Crystal	Symmetry	lab value	Theory	Result
Ag2ZnSnS4	Pna2_1, #33	-	r²SCAN+rVV10	net magnetization 0.00 μ_B/atom
LaPd4Ge12	Im-3, #204	-	a learned potential, at 300 K with vibrations, on a structure that the potential relaxed and DFT didn't	V(300 K) from an ML potential including phonons 18.85 Å³/atom
Lu2TiO5	P-1	-	r2SCAN	ε_∞ 4.49; lowest optical phonon frequency ω_opt(Γ) 74 cm^-1; highest zone-centre phonon wavenumber with the longitudinal-optical (LO) correction 814 cm^-1; average frequency of the IR-active modes 191 cm^-1
K2PtS2	Immm, #71	-	HSE06	calculated smallest direct band-gap energy E_g,dir 3.05 eV; bandgap calculated with spin–orbit coupling (SOC) 2.39 eV
SrGeC3	P6/mmm, #191	-	r2SCAN	formation energy from the elements -0.23 eV per atom
Sc2PbC MAX phase	-	-	r²SCAN+rVV10	net magnetization 0.00 μ_B/atom
altaite (PbTe)	-	-	PBEsol	net magnetization 0.00 μ_B/atom
stibnite (Sb2S3)	-	electronic permittivity 7.2 (in the basal plane, 320 K, infrared reflectance)	r2SCAN	ε_∞ 11.20
Mg2ScSbO6	R3, #146	-	G0W0 from r²SCAN (with r²SCAN's spin-orbit coupling added)	minimum vertical band gap from one-shot GW with spin-orbit coupling 6.59 eV; smallest vertical gap minus band gap by single-shot GW including spin-orbit effects 0.07 eV
BaPtGe	P2_13, #198	-	r2SCAN	formation energy from the elements -1.02 eV per atom
K4ZnAs2	R-3m, #166	-	r²SCAN+rVV10	formation energy from the elements -0.57 eV per atom
Li2GaVO4	I-4m2, #119	-	r²SCAN+U	density 4.72 g/cm3